copper indium ditelluride (Pmn2$_1$); hybrid DFT (HSE06); average electron effective mass: 0.07 m_0; vs experiment: CuInTe2 (I-42d): electron mass = 0.155 m_e (density-of-states, n-type, carrier concentration vs temperature)